r²SCAN gives Mg$_{3}$Rh$_{2}$Cu (P4/mmm, no. 123) a states at the Fermi level of 0.32 per eV per atom. r²SCAN predicts that Y$_{4}$Rh$_{2}$IrCu (P4/mmm, no. 123) has an absorption of a small sphere in water (400 to 700 nm) of 24 μm²/μm³ and an absorption of a small sphere in water (700 to 1350 nm) of 6.3 μm²/μm³. r2SCAN+U predicts that Tl2PuI4Br2 (P-1) has a nearest neighbours (Pu–Br) of 2.77 Å, a nearest neighbours (Pu–I) of 3.00 Å and a nearest neighbours (Tl–Br) of 3.33 Å. HSE predicts that Rb$_{2}$KNaO$_{2}$ (Ibam, no. 72) has a calculated band gap of 3.21 eV. r2SCAN+rVV10 shifted to the HSE06 gap gives Na$_{3}$Pm$_{3}$HfS$_{8}$ (R$\bar{3}$m, no. 166) (remark: 4f levels left out) a calculated onset above band gap of 0.70 eV, an onset of direct absorption at 10 per μm of 3.58 eV, a direct absorption at 589 nm of 0.00 per μm and an efficiency of an ideal solar cell 0.5 μm thick by direct absorption of 2.8 %. r²SCAN gives ZrNb$_{2}$ (P6$_{3}$/mmc, no. 194) a shear modulus of 30.4 GPa, a Young's modulus of 85.3 GPa, a Poisson ratio of 0.40, a density of 7.65 g/cm³, a hydrostatic bulk modulus of 145 GPa and a universal anisotropy index of 0.11. r²SCAN predicts that NaYAs$_{2}$O$_{7}$ (C2, no. 5) has a formation energy of -2.15 eV/atom. r²SCAN gives Y2Ru2In3 (C2/m) a nearest neighbours (Ru–In) of 2.68 Å and a nearest neighbours (Y–Ru) of 2.93 Å. r²SCAN gives Hf$_{6}$Sn$_{2}$Si (P$\bar{6}$2m, no. 189) an absorption of a small sphere in water (400 to 700 nm) of 16 μm²/μm³ and an absorption of a small sphere in water (700 to 1350 nm) of 4.2 μm²/μm³. r²SCAN predicts that Mn$_{3}$S$_{4}$ (P$\bar{1}$, no. 2) has an elastic constant (C45) of -2.6 GPa, an elastic constant (C46) of 5.2 GPa and an elastic constant (C56) of -1.5 GPa. r2SCAN+U gives RbNaUCl$_{6}$ (P$\bar{3}$1c, no. 163) a mean Bader charge (Rb) of 0.90 e, a mean Bader charge (Na) of 0.89 e, a mean Bader charge (U) of 2.45 e and a mean Bader charge (Cl) of -0.71 e. r²SCAN gives Zr3Fe2Co (P4/mmm) a mean interband ε2 from 800 to 2500 nm of 19. HSE gives RbTl$_{2}$VCl$_{5}$ (Immm, no. 71) a sizes of the largest moments within atomic spheres (V) of 2.45 μB. r2SCAN shifted to the HSE06 gap predicts that HgBeS$_{2}$ (Pmn2$_{1}$, no. 31) has a refractive index at 589 nm (along a) of 2.70, a refractive index at 589 nm (along b) of 2.89 and a refractive index at 589 nm (along c) of 2.71. r²SCAN predicts that Zr$_{2}$FeGa$_{3}$ (P6$_{3}$/mmc, no. 194) has a states at the Fermi level of 0.50 per eV per atom. r²SCAN gives Sc4Sb2TeSe (P2/m) an electrons per atom (filled shells, Sc 3d) of 1.9, a band centre from the Fermi level (filled shells, Sc 3d) of -2.87 eV, an electrons per atom (filled shells, Sb 5s) of 1.6, a band centre from the Fermi level (filled shells, Sb 5s) of -10.05 eV, an electrons per atom (filled shells, Sb 5p) of 4.0 and a band centre from the Fermi level (filled shells, Sb 5p) of -3.11 eV.